Task: estimate the r²SCAN+U result for the (201) surface of K3Cu2O5 (Cmmm).
Answer: surface energy per unit area 0.3 J m-2

Q: What does DFT-r2SCAN give for the (302) surface of pyrite-type MgTe2 (Pa-3)?
A: The surface energy per unit area is 0.4 J m-2.

Task: estimate the DFT-PBEsol result for the (0001) surface of magnesium beryllium nitride Mg3Be13N11 (P63/mmc, No. 194).
Answer: surface energy per unit area 1.4 J m-2

Task: estimate the r²SCAN+U result for the (212) surface of lanthanum chromium oxide La4Cr4O11 (P2/c, No. 13) (remark: may be polar).
Answer: surface energy per unit area 1.6 J m-2

Task: estimate the r²SCAN+rVV10 result for the (201) surface of Y-Cu-Au compound YCuAu2 (Pmmn, No. 59).
Answer: surface energy per unit area 1.3 J m-2

Task: estimate the DFT-r2SCAN result for the (111) surface of tin germanide SnGe (P21/m, No. 11).
Answer: surface energy per unit area 0.8 J m-2

Q: What does DFT-r2SCAN give for a BaSb2O6(10-12) slab (P-31m, No. 162)?
A: The surface energy per unit area is 0.9 J m-2.

Q: What does DFT-r2SCAN give for the (001) surface of TaFe3 (Cmcm)?
A: The surface energy per unit area is 2.6 J m-2.